Computed values

crystal  case  functional  remark  binding energy of F referenced to interstitial F (4.7 Å into the amorphous Si₄O₅N₂), Fermi energy at mid-gap of Si, positive = bound [eV]  F passivation (binding) energy vs. interstitial F at 4.7 Å depth in amorphous Si₄O₅N₂, E_C − E_F = 0 in Si, positive if bound [eV]
an O vacancy with added F near the interface of Si4O5N2 on Si(001)  4.7 Å into the amorphous Si4O5N2 from interface 1  r2SCAN  one site in one model; its depth differs with its charge; not checked against measurements  2.06  1.68